crystal, symmetry, case, functional, result
In4Ga2PAs5, Pmm2, "neutral In vacancy (site 1 of 4), 24-atom cell", GGA-PBEsol, average outward breathing displacement of the defect's nearest neighbours -0.403 angstrom; maximum displacement of a host atom from its unrelaxed position 0.464 angstrom
monoclinic Fe₃Pt₄Ni₂, C2/m, "(100) surface plane, film 11.8 angstroms in thickness", GGA-PBEsol, "near-Fermi-level density of states (DOS, window half-width ≈ 0.2 eV) 1.056 states/eV per atom; degree of spin polarisation around EF -45.36 %"